DFT results

Cu3Pt4W in C2/m, neutral Vac_Pt defect, 32-atom cell, from the pure elements
functional: PET-MAD-S 1.6 (machine-learned potential)
formation energy: 2.19 eV

Ag2Al4Cu3Ti in Cm, neutral B_i defect, 30-atom cell, from the pure elements
functional: r²SCAN
remark: doubtful: it includes the strain energy of another functional's geometry
formation energy: 1.12 eV

Mg2Cd3ZnTe6 in Cm, neutral Mg vacancy (site 2 of 2), 36-atom cell, from the pure elements
functional: MACE-MPA-0 (machine-learned potential)
formation energy: 2.12 eV

Hf4BC3 in Pm-3m, neutral Hf vacancy (next to 2 B and 4 C), 32-atom cell, from the pure elements
functional: r²SCAN
formation energy: 9.05 eV

Pb7S5SeTe in Cm, neutral Vac_Pb defect (site 4 of 7), 42-atom cell, from the pure elements
functional: GGA-PBEsol
remark: doubtful: it relaxed to a cell whose proportions differ from the given one's by over 8%
formation energy: 2.15 eV

Ta3CrAl2C2 in P3m1, neutral Cr vacancy, 32-atom cell, from the pure elements
functional: HSE
remark: doubtful: it includes the strain energy of another functional's geometry
formation energy: 0.89 eV

InMgNi2 in P4/mmm, neutral Vac_Ni defect, 32-atom cell, from the pure elements
functional: r2SCAN-L
remark: doubtful: it includes the strain energy of another functional's geometry
formation energy: 0.13 eV

S2Se6TaW3 in P-6m2, neutral S_i defect, 48-atom cell, from the pure elements
functional: r2SCAN+D3(BJ)
formation energy: 1.68 eV

TiNiSi-type GeMnNi, neutral Vac_Ni defect, 24-atom cell, from the pure elements
functional: r²SCAN
formation energy: 1.10 eV

BeTe2Zn in Cm, neutral Vac_Te defect (site 1 of 4), 32-atom cell, from the pure elements
functional: TM
remark: doubtful: it includes the strain energy of another functional's geometry
formation energy: 3.45 eV

Au4Ag in I4/mmm, neutral Ag interstitial, 25-atom cell, Ag-rich
functional: r²SCAN
formation energy: 3.31 eV

PtNi5Al6 in Cmmm, neutral Ni vacancy (site 2 of 3), 36-atom cell, from the pure elements
functional: PET-OMat-S (machine-learned potential)
formation energy: 1.12 eV

AgAlCu2 in P4mm, neutral Vac_Ag defect, 32-atom cell, from the pure elements
functional: r2SCAN+SOC
remark: doubtful: it includes the strain energy of another functional's geometry
formation energy: 0.98 eV

In5Pt11 in P2/m, neutral Vac_Pt defect (site 6 of 7), 32-atom cell, Pt-rich
functional: r2SCAN+SOC
remark: doubtful: it includes the strain energy of another functional's geometry
formation energy: 0.97 eV

Mo2S3Se in R3m, neutral Vac_Mo defect (site 4 of 4), 36-atom cell, from the pure elements
functional: rVV10
formation energy: 4.96 eV

BCuSc in Cmcm, neutral Vac_B defect, 30-atom cell, from the pure elements
functional: GGA-PBEsol
formation energy: 2.62 eV